{"compound": "amorphous In-Zn-O with In:Zn = 5:1", "system": "In atom (with a share of the trapped electrons; neighbours O at 2.11, 2.16, 2.34 and 2.53 Å; nearest metal In at 3.01 Å; 1.76 Å from the defect) at an O vacancy (charge 0; the missing O was bonded to 3 In; nearest metals In at 1.8 Å, In at 1.9 Å, In at 2.4 Å, Zn at 3.0 Å and In at 3.8 Å)", "method": "r2SCAN", "remark": "not checked against measurements; a learned potential made the glass; with the core hole its sign may differ", "ΔE_B(In 1s, initial state) with respect to the pristine-film In average [eV]": 0.31, "ΔE_B(In 1s, initial state) with respect to the same site in the defect-free cell [eV]": 0.12}
{"compound": "amorphous In-Zn oxide (In:Zn = 1:3)", "system": "In atom (with a share of the trapped electrons; neighbours O at 2.08, 2.09 and 2.17 Å; nearest metal In at 3.04 Å; 1.5 Å from the defect) at an O vacancy (charge 0; the missing O was bonded to 2 In and 2 Zn; nearest metals In at 1.5 Å, In at 2.0 Å, Zn at 2.5 Å, Zn at 2.9 Å and Zn at 3.0 Å)", "method": "r2SCAN", "remark": "not checked against measurements; a learned potential made the glass; includes a lasting rearrangement of the glass; with the core hole its sign may differ", "ΔE_B(In 1s, initial state) with respect to the pristine-film In average [eV]": 0.01, "ΔE_B(In 1s, initial state) with respect to the same site in the defect-free cell [eV]": 0.36}
{"compound": "amorphous In-Zn-O with In:Zn = 1:2", "system": "In atom (bonded to 6 O; 3.36 Å from the defect) at interstitial H (charge +1; as a hydroxyl; nearest metals Zn at 2.5 Å, In at 2.6 Å, Zn at 2.6 Å, Zn at 2.6 Å and In at 3.0 Å)", "method": "r2SCAN", "remark": "not checked against measurements; a learned potential made the glass; includes a lasting rearrangement of the glass; without the cell's charged background, about 0.2 eV higher per unit of positive charge; with the core hole its sign may differ", "ΔE_B(In 1s, initial state) with respect to the pristine-film In average [eV]": -0.04, "ΔE_B(In 1s, initial state) with respect to the same site in the defect-free cell [eV]": -0.04}
{"compound": "amorphous In-Ga-Zn-O (In:Ga:Zn = 5:1:6)", "system": "In atom (bonded to 6 O; 3.68 Å from the defect) at an O vacancy (charge +2; the missing O was bonded to 1 In, 1 Ga and 2 Zn; nearest metals Zn at 1.9 Å, Zn at 2.2 Å, Ga at 2.4 Å, In at 2.6 Å and Zn at 3.1 Å)", "method": "r2SCAN", "remark": "not checked against measurements; a learned potential made the glass; without the cell's charged background, about 0.2 eV higher per unit of positive charge; with the core hole its sign may differ", "ΔE_B(In 1s, initial state) with respect to the pristine-film In average [eV]": 0.05, "ΔE_B(In 1s, initial state) with respect to the same site in the defect-free cell [eV]": 0.14}
{"compound": "amorphous In-Ga-Zn-O (In:Ga:Zn = 10:1:1)", "system": "In atom (bonded to 5 O; 3.66 Å from the defect) at an O vacancy (charge +2; the missing O was bonded to 2 In and 1 Zn; nearest metals In at 2.4 Å, Zn at 2.5 Å, In at 2.6 Å, In at 3.3 Å and In at 3.6 Å)", "method": "r2SCAN", "remark": "not checked against measurements; a learned potential made the glass; the structure isn't a minimum in HSE06; includes a lasting rearrangement of the glass; without the cell's charged background, about 0.2 eV higher per unit of positive charge; with the core hole its sign may differ", "ΔE_B(In 1s, initial state) with respect to the pristine-film In average [eV]": -0.07, "ΔE_B(In 1s, initial state) with respect to the same site in the defect-free cell [eV]": -0.12}
{"compound": "amorphous In-Ga-O with In:Ga = 2:1", "system": "In atom (bonded to 5 O; 3.90 Å from the defect) at an O vacancy (charge +2; the missing O was bonded to 4 In; nearest metals In at 2.3 Å, In at 2.4 Å, In at 2.5 Å, In at 2.8 Å and In at 3.0 Å)", "method": "r2SCAN", "remark": "not checked against measurements; a learned potential made the glass; without the cell's charged background, about 0.2 eV higher per unit of positive charge; with the core hole its sign may differ", "ΔE_B(In 1s, initial state) with respect to the pristine-film In average [eV]": 0.11, "ΔE_B(In 1s, initial state) with respect to the same site in the defect-free cell [eV]": 0.26}
{"compound": "amorphous form of In2O3", "system": "In atom (bonded to 6 O; to 5 O without the defect; 3.72 Å from the defect) at interstitial H (charge -1; as H on metal; nearest metals In at 1.9 Å, In at 2.0 Å, In at 2.8 Å, In at 3.0 Å and In at 3.3 Å)", "method": "r2SCAN", "remark": "not checked against measurements; a learned potential made the glass; usually not the lowest form at this charge; without the cell's charged background, about 0.2 eV higher per unit of positive charge; with the core hole its sign may differ", "ΔE_B(In 1s, initial state) with respect to the pristine-film In average [eV]": 0.28, "ΔE_B(In 1s, initial state) with respect to the same site in the defect-free cell [eV]": 0.05}
{"compound": "amorphous InGaZnO4 with a low mass density of 4.75 g cm⁻³", "system": "In atom (neighbours O at 2.07, 2.10, 2.17, 2.17 and 2.41 Å; nearest metal Zn at 3.06 Å; 2.32 Å from the defect) at an O vacancy (charge +2; the missing O was bonded to 2 In and 1 Ga; nearest metals Ga at 2.1 Å, In at 2.3 Å, In at 3.2 Å, In at 3.2 Å and Zn at 4.0 Å)", "method": "r2SCAN", "remark": "not checked against measurements; a learned potential made the glass; includes a lasting rearrangement of the glass; without the cell's charged background, about 0.2 eV higher per unit of positive charge; with the core hole its sign may differ", "ΔE_B(In 1s, initial state) with respect to the pristine-film In average [eV]": 0.54, "ΔE_B(In 1s, initial state) with respect to the same site in the defect-free cell [eV]": 0.73}
{"compound": "amorphous In-Ga-O with In:Ga = 1:1", "system": "In atom (with a share of the trapped electrons; neighbours O at 2.05, 2.18, 2.19, 2.24 and 2.26 Å; nearest metal Ga at 2.80 Å; 2.08 Å from the defect) at an O vacancy (charge 0; the missing O was bonded to 3 In and 1 Ga; nearest metals Ga at 1.6 Å, In at 2.1 Å, In at 2.6 Å, In at 2.6 Å and Ga at 3.6 Å)", "method": "r2SCAN", "remark": "not checked against measurements; a learned potential made the glass; with the core hole its sign may differ", "ΔE_B(In 1s, initial state) with respect to the pristine-film In average [eV]": 0.04, "ΔE_B(In 1s, initial state) with respect to the same site in the defect-free cell [eV]": 0.28}
{"compound": "amorphous In-Ga-Zn-O (In:Ga:Zn = 4:1:1)", "system": "In atom (with a share of the trapped electrons; neighbours O at 2.07, 2.10 and 2.19 Å; nearest metal In at 2.66 Å; 1.47 Å from the defect) at an O vacancy (charge 0; the missing O was bonded to 3 In; nearest metals In at 1.5 Å, In at 2.3 Å, In at 2.8 Å, In at 3.8 Å and In at 3.9 Å)", "method": "r2SCAN", "remark": "not checked against measurements; a learned potential made the glass; includes a lasting rearrangement of the glass; with the core hole its sign may differ", "ΔE_B(In 1s, initial state) with respect to the pristine-film In average [eV]": 0.41, "ΔE_B(In 1s, initial state) with respect to the same site in the defect-free cell [eV]": 0.97}
{"compound": "amorphous In-Ga-Zn-O (In:Ga:Zn = 1:3:2)", "system": "In atom (bonded to 5 O; 3.98 Å from the defect) at an O vacancy (charge +2; the missing O was bonded to 2 In and 1 Ga; nearest metals In at 2.2 Å, Ga at 2.8 Å, In at 3.0 Å, Zn at 3.2 Å and Ga at 3.3 Å)", "method": "r2SCAN", "remark": "not checked against measurements; a learned potential made the glass; without the cell's charged background, about 0.2 eV higher per unit of positive charge; with the core hole its sign may differ", "ΔE_B(In 1s, initial state) with respect to the pristine-film In average [eV]": -0.30, "ΔE_B(In 1s, initial state) with respect to the same site in the defect-free cell [eV]": 0.15}
{"compound": "amorphous In-Ga-Zn-O (In:Ga:Zn = 2:1:3)", "system": "In atom (bonded to 6 O; 3.93 Å from the defect) at an O vacancy holding one H (charge +1; as H on metal; the missing O was bonded to 1 Ga and 3 Zn; nearest metals Zn at 1.8 Å, Zn at 2.0 Å, Zn at 2.3 Å, Ga at 2.9 Å and Zn at 3.4 Å)", "method": "r2SCAN", "remark": "not checked against measurements; a learned potential made the glass; without the cell's charged background, about 0.2 eV higher per unit of positive charge; with the core hole its sign may differ", "ΔE_B(In 1s, initial state) with respect to the pristine-film In average [eV]": -0.16, "ΔE_B(In 1s, initial state) with respect to the same site in the defect-free cell [eV]": 0.09}
{"compound": "amorphous In-Ga-Zn-O (In:Ga:Zn = 2:3:1)", "system": "In atom (bonded to 6 O; 3.97 Å from the defect) at an O vacancy (charge +2; the missing O was bonded to 2 In and 2 Ga; nearest metals Ga at 2.2 Å, In at 2.4 Å, In at 2.5 Å, Ga at 3.0 Å and Ga at 3.3 Å)", "method": "r2SCAN", "remark": "not checked against measurements; a learned potential made the glass; without the cell's charged background, about 0.2 eV higher per unit of positive charge; with the core hole its sign may differ", "ΔE_B(In 1s, initial state) with respect to the pristine-film In average [eV]": -0.30, "ΔE_B(In 1s, initial state) with respect to the same site in the defect-free cell [eV]": 0.07}
{"compound": "amorphous In-Ga-Zn oxide (In:Ga:Zn = 1:1:2)", "system": "In atom (bonded to 6 O; to 5 O without the defect; 3.75 Å from the defect) at interstitial H (charge -1; as H on metal; nearest metals Zn at 1.6 Å, Ga at 1.8 Å, Zn at 2.9 Å, Ga at 3.0 Å and Ga at 3.3 Å)", "method": "r2SCAN", "remark": "not checked against measurements; a learned potential made the glass; usually not the lowest form at this charge; includes a lasting rearrangement of the glass; without the cell's charged background, about 0.2 eV higher per unit of positive charge; with the core hole its sign may differ", "ΔE_B(In 1s, initial state) with respect to the pristine-film In average [eV]": -0.45, "ΔE_B(In 1s, initial state) with respect to the same site in the defect-free cell [eV]": -0.78}
{"compound": "amorphous In-Ga-O with In:Ga = 3:1", "system": "In atom (bonded to 6 O; to 7 O without the defect; 2.59 Å from the defect) at an O vacancy (charge +2; the missing O was bonded to 2 In and 2 Ga; nearest metals Ga at 2.0 Å, Ga at 2.1 Å, In at 2.6 Å, In at 2.7 Å and In at 3.6 Å)", "method": "r2SCAN", "remark": "not checked against measurements; a learned potential made the glass; without the cell's charged background, about 0.2 eV higher per unit of positive charge; with the core hole its sign may differ", "ΔE_B(In 1s, initial state) with respect to the pristine-film In average [eV]": -0.37, "ΔE_B(In 1s, initial state) with respect to the same site in the defect-free cell [eV]": -0.05}
{"compound": "amorphous In-Ga-Zn-O (In:Ga:Zn = 1:2:1)", "system": "In atom (bonded to 6 O; 3.14 Å from the defect) at interstitial H (charge +1; as a hydroxyl; nearest metals Ga at 2.4 Å, Ga at 2.5 Å, Zn at 2.9 Å, In at 3.1 Å and Ga at 3.2 Å)", "method": "r2SCAN", "remark": "not checked against measurements; a learned potential made the glass; without the cell's charged background, about 0.2 eV higher per unit of positive charge; with the core hole its sign may differ", "ΔE_B(In 1s, initial state) with respect to the pristine-film In average [eV]": -0.33, "ΔE_B(In 1s, initial state) with respect to the same site in the defect-free cell [eV]": -0.02}
{"compound": "amorphous In-Ga-Zn-O (In:Ga:Zn = 2:1:2)", "system": "In atom (bonded to 4 O; to 5 O without the defect; 2.60 Å from the defect) at an O vacancy (charge +2; the missing O was bonded to 2 In, 1 Ga and 1 Zn; nearest metals Zn at 2.0 Å, Ga at 2.5 Å, In at 2.6 Å, In at 2.7 Å and Ga at 2.8 Å)", "method": "r2SCAN", "remark": "not checked against measurements; a learned potential made the glass; without the cell's charged background, about 0.2 eV higher per unit of positive charge; with the core hole its sign may differ", "ΔE_B(In 1s, initial state) with respect to the pristine-film In average [eV]": 0.72, "ΔE_B(In 1s, initial state) with respect to the same site in the defect-free cell [eV]": 0.48}
{"compound": "amorphous In-Zn-O with In:Zn = 2:1", "system": "In atom (bonded to 6 O; 3.49 Å from the defect) at an O vacancy with one H 3.3 Å away (charge -1; as H on metal; the missing O was bonded to 3 In and 1 Zn; the metals nearest to the vacant site are In at 1.8 Å, In at 1.9 Å, In at 2.0 Å, In at 3.4 Å and In at 3.5 Å)", "method": "r2SCAN", "remark": "not checked against measurements; a learned potential made the glass; metals trap two of the electrons, and in HSE06 such forms are almost never as stable as charge +1; without the cell's charged background, about 0.2 eV higher per unit of positive charge; with the core hole its sign may differ", "ΔE_B(In 1s, initial state) with respect to the pristine-film In average [eV]": 0.13, "ΔE_B(In 1s, initial state) with respect to the same site in the defect-free cell [eV]": 0.19}
{"compound": "amorphous In-Zn oxide (In:Zn = 1:5)", "system": "In atom (bonded to 5 O; 3.38 Å from the defect) at an O vacancy with one H 2.7 Å away (charge -1; as H on metal; the missing O was bonded to 4 Zn; the metals nearest to the vacant site are Zn at 1.6 Å, Zn at 1.7 Å, Zn at 1.7 Å, Zn at 2.8 Å and Zn at 3.1 Å)", "method": "r2SCAN", "remark": "not checked against measurements; a learned potential made the glass; metals trap two of the electrons, and in HSE06 such forms are almost never as stable as charge +1; without the cell's charged background, about 0.2 eV higher per unit of positive charge; with the core hole its sign may differ", "ΔE_B(In 1s, initial state) with respect to the pristine-film In average [eV]": 0.07, "ΔE_B(In 1s, initial state) with respect to the same site in the defect-free cell [eV]": -0.16}
{"compound": "amorphous In-Ga-O with In:Ga = 1:5", "system": "In atom (neighbours O at 2.07, 2.09, 2.10, 2.11 and 2.33 Å; nearest metal Ga at 2.99 Å; 2.66 Å from the defect) at interstitial H (charge +1; as a hydroxyl; nearest metals Ga at 2.3 Å, In at 2.4 Å, Ga at 2.5 Å, In at 2.7 Å and Ga at 2.8 Å)", "method": "r2SCAN", "remark": "not checked against measurements; a learned potential made the glass; without the cell's charged background, about 0.2 eV higher per unit of positive charge; with the core hole its sign may differ", "ΔE_B(In 1s, initial state) with respect to the pristine-film In average [eV]": -0.14, "ΔE_B(In 1s, initial state) with respect to the same site in the defect-free cell [eV]": 0.45}
{"compound": "amorphous In-Ga oxide (In:Ga = 1:2)", "system": "In atom (bonded to 6 O; 3.39 Å from the defect) at an O vacancy holding one H (charge +1; as H on metal; the missing O was bonded to 1 In and 2 Ga; nearest metals Ga at 1.7 Å, In at 2.0 Å, Ga at 2.6 Å, Ga at 3.3 Å and In at 3.4 Å)", "method": "r2SCAN", "remark": "not checked against measurements; a learned potential made the glass; without the cell's charged background, about 0.2 eV higher per unit of positive charge; with the core hole its sign may differ", "ΔE_B(In 1s, initial state) with respect to the pristine-film In average [eV]": -0.12, "ΔE_B(In 1s, initial state) with respect to the same site in the defect-free cell [eV]": -0.08}
{"compound": "amorphous In-Ga-Zn-O (In:Ga:Zn = 5:1:3)", "system": "In atom (bonded to 5 O; to 6 O without the defect; 2.36 Å from the defect) at an O vacancy holding one H (charge +1; as H on metal; the missing O was bonded to 2 In and 2 Zn; nearest metals Zn at 1.9 Å, Zn at 2.0 Å, In at 2.2 Å, In at 2.4 Å and Ga at 3.3 Å)", "method": "r2SCAN", "remark": "not checked against measurements; a learned potential made the glass; without the cell's charged background, about 0.2 eV higher per unit of positive charge; with the core hole its sign may differ", "ΔE_B(In 1s, initial state) with respect to the pristine-film In average [eV]": 0.27, "ΔE_B(In 1s, initial state) with respect to the same site in the defect-free cell [eV]": 0.14}
{"compound": "amorphous In-Ga-Zn-O (In:Ga:Zn = 4:2:3)", "system": "In atom (bonded to 5 O; 3.83 Å from the defect) at interstitial H (charge -1; as a hydroxyl; nearest metals Zn at 2.4 Å, In at 2.7 Å, In at 2.8 Å, In at 2.8 Å and Ga at 3.4 Å)", "method": "r2SCAN", "remark": "not checked against measurements; a learned potential made the glass; it may ionize in a larger cell; metals trap two of the electrons, and in HSE06 such forms are almost never as stable as charge +1; includes a lasting rearrangement of the glass; without the cell's charged background, about 0.2 eV higher per unit of positive charge; with the core hole its sign may differ", "ΔE_B(In 1s, initial state) with respect to the pristine-film In average [eV]": 0.17, "ΔE_B(In 1s, initial state) with respect to the same site in the defect-free cell [eV]": -0.14}
{"compound": "amorphous In-Ga-Zn oxide (In:Ga:Zn = 3:1:1)", "system": "In atom (bonded to 6 O; 3.57 Å from the defect) at an O vacancy (charge +2; the missing O was bonded to 2 In and 1 Ga; nearest metals Ga at 1.7 Å, In at 2.1 Å, In at 2.3 Å, In at 3.2 Å and Ga at 3.3 Å)", "method": "r2SCAN", "remark": "not checked against measurements; a learned potential made the glass; without the cell's charged background, about 0.2 eV higher per unit of positive charge; with the core hole its sign may differ", "ΔE_B(In 1s, initial state) with respect to the pristine-film In average [eV]": 0.54, "ΔE_B(In 1s, initial state) with respect to the same site in the defect-free cell [eV]": 0.16}